| formula | case | theory | remark | imaginary vibrational frequency of H in the fixed host (lowest of three modes) [cm⁻¹] | middle of the three H normal-mode frequencies in a rigid host [1/cm] | highest of the three H vibrational frequencies with host atoms fixed [1/cm] |
|---|---|---|---|---|---|---|
| additional H atom in a-W2N | in one cell, at the highest saddle of the easiest endless path, with nearby atoms W 1.88, W 1.91, W 2.01, W 2.36 Å away | r²SCAN | a learned potential made the glass | 708 | 1157 | 1566 |